Calculated properties

Task: estimate the PET-OMAD-S (machine-learned potential) result for monoclinic CsCuAs [No. 12] (-1.5% equibiaxial strain in (100)).
Answer: energy difference ΔE with respect to the unstrained lattice 2.405 meV atom⁻¹ and mean biaxial stress (tension positive) -0.885 GPa

Q: What does HSE06 hybrid DFT give for rhombohedral GaAl4N2P3 [No. 160] (+0.8% equibiaxial strain in (10-10))?
A: The theoretical minimum direct band gap is 0.302 eV.

Q: What does r2SCAN meta-GGA give for tetragonal Hf6Ga2Ge [No. 123]?
A: The volume is 21.7 Å^3/atom.

Task: estimate the r²SCAN+rVV10 result for monoclinic C3H5ClN2O [No. 14].
Answer: orientationally averaged effective hole mass (harmonic average) 3.523 m₀

Q: What does r2SCAN meta-GGA give for NdVO3 [Pm-3m] (remark: doubtful)?
A: The largest atomic spin magnetic moment is 3.082 μB.

Task: estimate the DFT (PBEsol) result for monoclinic Cd5Zn3S7Te [No. 8].
Answer: volume 23.5 Å^3/atom

Task: estimate the PET-OMat-S (machine-learned potential) result for HfMnPt2 [P4/mmm].
Answer: volume 15.9 Å^3/atom

Task: estimate the SCAN+rVV10 result for tetragonal O (oxygen) [No. 92].
Answer: largest atomic spin magnetic moment 0.834 μB

Task: estimate the GAM result for orthorhombic Ba2Bi2S7 [No. 74].
Answer: volume 30.5 Å^3/atom

Task: estimate the DFT (PBEsol) result for La2Co2Si [R-3m].
Answer: E_f -0.43 eV/atom

Task: estimate the DFT (PBEsol) result for W2Rh2CoAl5 [P-1] (P-1 order).
Answer: volume 13.7 Å^3/atom

Task: estimate the SevenNet-l3i5 (machine-learned potential) result for hexagonal Mg4Nb2O9 [No. 176].
Answer: elastic stiffness c44 44.08 GPa, ν_VRH 0.290, longitudinal acoustic velocity (polycrystalline average) 6.896 km s⁻¹, v_t (polycrystal) 3.752 km s⁻¹ and θ_D^el 552.1 K